Simulation summary

## Fe13 Ge2 [P-1, no. 2]
r2SCAN meta-GGA results
elastic constant (C11): 274 GPa
elastic constant (C12): 110 GPa
elastic constant (C13): 103 GPa
elastic constant (C22): 245 GPa
elastic constant (C23): 129 GPa
elastic constant (C33): 236 GPa

## ordered AgIn0.5Al0.5 [Pmm2, no. 25]
r2SCAN meta-GGA results
states at the Fermi level: 0.25 per eV per atom

## As1 Mo1 Ti1 [P-62m, no. 189]
r2SCAN meta-GGA results
volume: 15 Å³/atom

## C12H12F4O8Zn [P-1]
r2SCAN+rVV10 results
elastic constant (C11): 34.0 GPa
elastic constant (C12): 11.1 GPa
elastic constant (C13): 14.6 GPa
elastic constant (C22): 35.3 GPa
elastic constant (C23): 11.6 GPa
elastic constant (C33): 34.0 GPa

## Mg1 Ni2 P1 [Cmcm, no. 63]
r2SCAN meta-GGA results
interband ε2 (3 eV): 8.6
interband ε2 (5 eV): 6.4

## Al6 Nb1 Ti5 [Immm, no. 71]
r2SCAN meta-GGA results
energy of formation: -0.4 eV/atom

## BaSr3In [P21/c]
r2SCAN meta-GGA results
electrons per atom (filled shells, Ba 5p): 6.0
band centre from the Fermi level (filled shells, Ba 5p): -14.48 eV
electrons per atom (filled shells, In 5s): 1.7
band centre from the Fermi level (filled shells, In 5s): -4.96 eV
electrons per atom (filled shells, In 5p): 3.8
band centre from the Fermi level (filled shells, In 5p): -0.77 eV

## Cl10 Cs3 Np2 O1 [I4/mmm, no. 139]
r2SCAN+rVV10 shifted to the HSE06 gap results
calculated onset above band gap: 0.01 eV
onset of direct absorption at 10 per μm: 1.13 eV
direct absorption at 589 nm: 0.018 per μm
efficiency of an ideal solar cell 0.5 μm thick by direct absorption: 13.6 %